DFT results

InGa2BNP3 in P1; vdW-DF2; formation energy: -0.1 eV atom⁻¹
PtRu3Al4 in P4/mmm; PBEsol; electronic DOS in a window of about ±0.4 eV centered on the Fermi energy: 0.574 states/eV per atom
V2CdBr6, 2D slab; HSE06; electron affinity χ: 3.0 eV
Ti5AlSb2 in I4/mcm, (101) surface plane, 6.9 Å thick layer; r2SCAN; specific surface energy: 1.7 J m⁻²